Computed values

Si(CH3)(OH)2–OSi(OH)3 + HF (aqueous Si–O cleavage, low-k organosilicate cluster model) (3 further explicit waters, etchant at 1 mol/L, associative path) was studied in r²SCAN-D4/SMD//B3LYP-D4 (remark: this method missed its lab check), where its maximum Gibbs energy rise from the reactants or any minimum to a later transition state at 25 °C equals 64.4 kJ mol⁻¹ and its common logarithm of the transition-state theory (TST) rate per bond per second in 1 molar etchant at 25 °C equals 1.5. nitrogen substituting for oxygen in amorphous indium gallium zinc oxide (In:Ga:Zn = 1:1:4) (at an O site originally bonded to Ga at 1.82 Å, Zn at 1.90 Å, Zn at 1.94 Å) was studied in DD-PBE0 (remark: a learned potential made the glass; not checked against measurements, and a related check on crystals missed; a single hole may be bound too weakly; one site in one model), where its effective U parameter (correlation energy) equals 0.41 eV. A Ga atom (with a share of the trapped electrons; neighbours O at 1.87, 1.89 and 1.94 Å; nearest metal Ga at 2.42 Å; 3.14 Å from the defect) at interstitial H (charge -1; as a hydroxyl; nearest metals Ga at 2.4 Å, Zn at 2.6 Å, In at 2.6 Å, Ga at 3.0 Å and Ga at 3.1 Å) in a-InGaZnO4 (low density, 4.75 g/cc) was studied in LAK on r²SCAN geometries (remark: such values missed their lab check; a learned potential made the glass; metals trap two of the electrons, and in HSE06 such forms are almost never as stable as charge +1; includes a lasting rearrangement of the glass; the sign means little, as η is near 1), where its C_Q (e²qQ/h) of ⁷¹Ga equals 19.9 MHz and its η_Q equals 0.96. NaTl (sodium thallide) (space group #227) (r2SCAN structure) was studied in r²SCAN + spin-orbit coupling + Boltzmann transport with a constant relaxation time (remark: the same calculation in r2SCAN missed its lab check on Hall coefficients for a constant mean free path; the lattice has imaginary phonons at 295 K in one or more functionals), where its low-field Hall coefficient R_0 at T = 295 K equals -13.0 ×10⁻¹⁰ m³/C. the reaction AlH2(Cp)* → AlH(Cp)* + H* on Al/Co-terminated CoAl(110) was studied in RPBE//rev-vdW-DF2 (remark: this method puts whole depositions too far uphill), where its reaction energy for separately adsorbed reactants and products equals 0.01 eV. Within r2SCAN, Si-terminated C54 TiSi2(010) with 8.0 O atoms per nm², deposited at random and annealed (mean of 2 samples, cut with its top layer 0.72 Å above the next (Ti) layer, 163 Å² surface cell, with a the shortest axis and c the longest) (remark: the bare face reconstructs in this cell) is found to have a mean Si-O nearest-neighbour distance for bonds between added atoms and the substrate of 1.66 Å and a mean Ti-O nearest-neighbour distance for bonds between added atoms and the substrate of 1.89 Å. Within HSE06 on r²SCAN geometries, an O atom (bonded to 4 In at 2.13 to 2.26 Å) in amorphous indium zinc oxide with an atomic In:Zn ratio of 2:1 (defect-free, quenched sample 2) (remark: such values missed their lab check; a learned potential made the glass) is found to have a ¹⁷O NMR quadrupolar coupling parameter C_Q of 4.34 MHz. Within RPBE//rev-vdW-DF2, the TaN(10-11) surface reaction CH3OH* → CH3O* + H* (ε phase, N-terminated slab) is found to have an energy barrier for the surface reaction from the adsorbed initial state of 0.32 eV and an apparent activation energy relative to the gas-phase reactant of -0.54 eV. Within r2SCAN, B on Si's site next to interstitial Na in alpha-quartz SiO2 (space group P3221) (charge 0, C1 symmetry) is found to have a mean B–O distance (defect B to 2 O neighbours) of 1.439 Å and a total magnetic moment (spin contribution) of 0 Bohr magnetons. Within PBE0-D3(BJ)//ωB97X-D3(BJ), dissociative electron capture by IrCl yielding Ir⁻ + Cl in the gas phase (remark: not checked against measurements; includes a large, rough spin-orbit shift) is found to have a thermodynamic threshold (T = 0 K) of 2.08 eV. Within rev-vdW-DF2//r²SCAN+rVV10, the etch step (*Si)2(*SiCl)SiCl + Cl(g) → (*Si)2SiCl2 + *SiCl• (Cl• breaking the Si-Si dimer bond) on Cl-terminated Si(100)-(2×1), one Cl per dimer atom (1.18 nm² cell) (remark: not checked against measurements; without the halogen atom's spin-orbit coupling) is found to have an E_ads before reaction (negative = bound) of -0.41 eV and a ΔE from the separated reactants to the product of -1.57 eV. the fcc Ir(111) / about 5 Å of melt-quenched TaN / fcc Ir(111) junction (the lowest in energy of 3 small samples, listed from the bottom up, close-packed rows parallel, the two leads twinned) was studied in PBEsol + Landauer transport (remark: the same calculation in r2SCAN missed its lab check on sharp joins of pure metals; a learned potential made the glass), where its RA equals 4.64 fΩ m², its average reflection probability R equals 90.0 % and its areal Landauer conductance equals 0.1938 ×10¹⁵ S/m².